Task: estimate the r²SCAN+rVV10 result for antipolar orthorhombic Pbca HfO2 with a calcium cation fraction of 6.25% and a compensating oxygen-vacancy concentration of 3.12% of O sites (in-plane lattice fixed to the polar phase's (001) plane at -2% biaxial strain, most stable orientation of this phase, one Hf30Ca2O62 special quasirandom structure).
Answer: effective coordination number of Ca 5.8, mean bond length of Ca 2.309 Å, effective coordination number of Hf 6.6, mean bond length of Hf 2.125 Å, effective coordination number of O 3.4 and mean bond length of O 2.129 Å

Task: estimate the r²SCAN+rVV10 result for polar orthorhombic (Pca21) Hf0.75Zr0.25O2 with Ca on 6.25% of the cation sites and compensating vacancies on 3.12% of the O sites (stress-free, Hf23Zr7Ca2O62 SQS supercell, one configuration).
Answer: effective coordination number of Ca 5.9, mean bond length of Ca 2.305 Å, effective coordination number of Hf 6.6, mean bond length of Hf 2.127 Å, effective coordination number of Zr 6.4 and mean bond length of Zr 2.131 Å

Q: What does r²SCAN+rVV10 give for tetragonal (P42/nmc) Hf0.5Zr0.5O2 with Ca on 3.12% of the cation sites and W on 3.12% of the cation sites (stress-free, one quasi-random Hf15Zr15CaWO64 cell)?
A: The effective coordination number of Ca is 7.7, the mean bond length of Ca is 2.342 Å, the effective coordination number of Hf is 6.6, the mean bond length of Hf is 2.138 Å, the effective coordination number of Zr is 6.6 and the mean bond length of Zr is 2.149 Å.